Calculated properties

Within r2SCAN, Li2Pd2Ge (R-3m) is found to have an enthalpy of formation of -0.54 eV per atom.